DFT results

harmonic transition-state theory on RPBE//rev-vdW-DF2 predicts that the elementary step ZrBr4* → ZrBr3* + Br* on D0₂₃-type ZrAl3(110) with Al termination has a log10 of the forward rate constant in s⁻¹ (200 °C) of 6.4, a log10 of the forward rate constant in s⁻¹ (300 °C) of 7.6, a log10 of the forward rate constant in s⁻¹ (400 °C) of 8.4, a log10 of the backward rate constant in s⁻¹ (300 °C, per site at unit coverages) of 8.4 and a log10 of the reaction probability per collision from the gas (300 °C) of -0.7. harmonic transition-state theory on r2SCAN+rVV10//rev-vdW-DF2 predicts that the surface reaction SiHCl2(a) → SiCl2(a) + H(a) on the Si termination of HfSi(210) (unit cell axes b < c < a) (remark: the same calculation in rev-vdW-DF2 missed its lab check on barriers) has a log10 of the forward rate constant in s⁻¹ (200 °C) of 7.6, a log10 of the forward rate constant in s⁻¹ (300 °C) of 8.6, a log10 of the forward rate constant in s⁻¹ (400 °C) of 9.3 and a log10 of the backward rate constant in s⁻¹ (300 °C, per site at unit coverages) of 10.3.